tantalum heminitride (P3̄1m), P bound to the N vacancy, minimum-energy V_N site, P neighbors: 6 Ta by PBEsol on rescaled r²SCAN geometries (remark: not checked against measurements; the lowest interstitial has a host atom off its site, which may take a high barrier to reach; in the undisturbed crystal it would dissolve less, bind to vacancies more strongly and perhaps move faster) -> ZPE-uncorrected E_bind(P_i–vacancy) with attraction taken as positive 2.22 eV, P–vacancy binding energy (relative to interstitial P, positive for attraction, with r2SCAN ZPE correction) 2.22 eV
tungsten silicide (I4/mmm), P bound to the Si vacancy, P adjacent to 5 W and 9 Si by r2SCAN meta-GGA (remark: not checked against measurements) -> ZPE-uncorrected E_bind(P_i–vacancy) with attraction taken as positive 8.09 eV, E_bind(P_i–vacancy) incl. ZPE (attraction positive) 8.11 eV
Ni2Si (Pnma), P trapped at a vacancy of Si, P next to 9 Ni by r2SCAN meta-GGA (remark: not checked against measurements; the lowest interstitial has a host atom off its site, which may take a high barrier to reach; in the undisturbed crystal it would dissolve less, bind to vacancies more strongly and perhaps move faster) -> ZPE-uncorrected E_bind(P_i–vacancy) with attraction taken as positive 4.98 eV, E_bind(P_i–vacancy) incl. ZPE (attraction positive) 4.99 eV